{"formula": "tetragonal Zn2SnPbSb4", "sg": "I-4", "case": "at p = 3 GPa", "xc": "r2SCAN meta-GGA", "electronic density of states near the Fermi level (within about 0.2 eV) [states/eV per atom]": 0.042}
{"formula": "trigonal Ta2Os", "sg": "P-3m1", "xc": "r2SCAN meta-GGA", "electronic density of states near the Fermi level (within about 0.2 eV) [states/eV per atom]": 0.359}
{"formula": "tetragonal TiNbAl2", "sg": "P4/mmm", "xc": "HSE06 hybrid DFT", "computed VBM–CBM gap [eV]": 0.0}
{"formula": "tetragonal LaSiAl3", "sg": "I4mm", "case": "cell parameters taken from LaGaAl3", "xc": "r2SCAN meta-GGA", "mean nearest-neighbor separation [angstrom]": 2.732, "average Si-site bond length (5 nearest neighbors) [angstrom]": 2.615}
{"formula": "orthorhombic KH2SI", "sg": "Pmma", "xc": "DFT (PBEsol)", "min. optical phonon freq. at Γ (imag. as negative) [cm-1]": 26.22, "average electronic part of the relative permittivity": 2.835, "isotropically averaged refractive index n(λ → ∞)": 1.684}
{"formula": "monoclinic ordered La2Te0.5Se1.5S", "sg": "Pm", "xc": "rVV10", "bulk modulus K [GPa]": 29}
{"formula": "orthorhombic TaW3", "sg": "Immm", "case": "+1% equibiaxial strain in (001)", "xc": "DFT (PBEsol)", "remark": "without LO-TO splitting", "highest Γ-point phonon frequency [cm-1]": 213}
{"formula": "tetragonal AgAuCuPSe4", "sg": "I-4", "xc": "DFT-LDA", "computed VBM–CBM gap [eV]": 0.0}
{"formula": "delta′-Ti2N", "sg": "I41/amd", "xc": "GFN1-xTB (tight binding)", "remark": "without LO-TO splitting", "highest Γ-point phonon frequency [cm-1]": 326}
{"formula": "α-PbO", "case": "-1.5% equibiaxial strain in (110)", "xc": "r2SCAN+rVV10", "remark": "without LO-TO splitting", "highest Γ-point phonon frequency [cm-1]": 444}
{"formula": "orthorhombic MoW2", "sg": "Cmme", "xc": "r2SCAN meta-GGA", "ρ_calc [g/cc]": 16.22, "mean nearest-neighbor separation [angstrom]": 2.735, "unit cell dimension a [angstrom]": 3.164, "unit-cell parameter b [angstrom]": 4.477, "c lattice constant [angstrom]": 13.40, "average Mo-site bond length (14 nearest neighbors) [angstrom]": 2.918}
{"formula": "InGa3P2Sb2", "sg": "R3m", "xc": "PET-OMAD-S (machine-learned potential)", "elastic stiffness constant C44 [GPa]": 23.90, "isotropic Poisson ratio (VRH)": 0.303, "empirically estimated Vickers hardness [GPa]": 3.869, "longitudinal wave speed cL in a polycrystal [km/s]": 4.195, "polycrystalline transverse sound velocity [km/s]": 2.231, "elastic-constant Debye temperature TD [K]": 252.5}